Q: What does r2SCAN+rVV10 give for an unsupported 6-cation-layer HfO2 (001) slab cleaved from the antipolar Pbca phase (planes indexed in a 10.0 Å × 5.2 Å × 5.0 Å cell, no surface passivation, 2 substitutional Gd (Hf site, top cation layer) and 1 vacant O site per 52 Å² cell) (remark: not checked against measurements)?
A: The ΔE_sol (host + bixbyite Gd2O3 → doped host + monoclinic HfO2) is -0.344 eV per Gd and the ΔE_vac(doped) − ΔE_vac(undoped) with ΔE_vac taken as dopant-side face minus far face is -1.78 eV.